First-principles data

GeSn2N4 (Pm)
functional: HSE06@PBE
calculated smallest direct gap: 1.342 eV

t-zirconium(IV) oxide
functional: mBJ
calculated smallest direct gap: 5.111 eV
measured: ZrO2 (tetragonal, P42/nmc): smallest direct gap = 5.87 eV (film, nanostructure, 5 nm layers in Al2O3 nanolaminate, Al2O3 absorption subtracted, optical transmission and reflection)